{"formula": "InGaZnO4 in the amorphous phase", "case": "Zn atom (bonded to 5 O; 3.13 Å from the defect) at interstitial H (charge +1; as a hydroxyl; nearest metals Ga at 2.5 Å, Ga at 2.6 Å, In at 2.6 Å, Ga at 2.9 Å and Zn at 3.1 Å)", "xc": "DFT (r2SCAN)", "remark": "not checked against measurements; a learned potential made the glass; without the cell's charged background, about 0.2 eV higher per unit of positive charge; with the core hole its sign may differ", "Zn 1s binding energy shift in the initial-state approximation, relative to the Zn mean in the pristine film [eV]": 0.34, "initial-state chemical shift of the Zn 1s XPS binding energy from the same atom's defect-free value [eV]": 0.17}